Calculated properties

compound  symmetry  method  energy barrier for polarization reversal [meV atom⁻¹]
CdBeSe2  Pna21, no. 33  r2SCAN, an upper bound  206.5